DFT results

DFT-HSE06 predicts that Co4Pd5PtNi2 in P1 (P1 order with 40% unlike pairs) (remark: doubtful: the cells may be in different spin or electronic states, so their differences needn't come from the stated change) has a magnetic moment of 1.03 μB/atom.
DFT-PBEsol predicts that monoclinic ordered Rb0.5K0.5Co2Te2 in C2/m, monoclinic (opposite spins on successive (110) layers) has a magnetic moment of 0.00 μB/atom.
HISS predicts that hexagonal intermetallic NbCo2 in P63/mmc, hexagonal has a magnetic moment of 1.54 μB/atom.
optPBE-vdW gives orthorhombic intermetallic Zn2Ni12CuAg in Cmmm, orthorhombic (biaxially strained by -2.25% in the (001) plane) a magnetic moment of 0.28 μB/atom.
DFT-r2SCAN predicts that monoclinic intermetallic Fe2Pd2Ni3 in C2/m, monoclinic has a magnetic moment of 1.26 μB/atom.
MS0 predicts that tetragonal intermetallic CrNi6Al in P4/mmm, tetragonal has a magnetic moment of 0.52 μB/atom.
rVV10 gives Mn2Co3Ge in P-3m1 (at 6 GPa) a magnetic moment of 1.50 μB/atom.
SOGGA11 predicts that CoPdFe6Pt2Ni6 in Cm has a magnetic moment of 1.39 μB/atom.